DFT results

Within HISS, Fe$_{i}$ in β-Si$_{3}$N$_{4}$ (net spin 4 μB at charge +2 and 3 μB at charge +1) (remark: such barriers missed their lab check, and real ones can be far lower) is found to have a classical activation energy for hole capture at charge +1, from the CC diagram of 0.60 eV and a Marcus barrier height for hole trapping at the defect with charge +1 of 0.61 eV.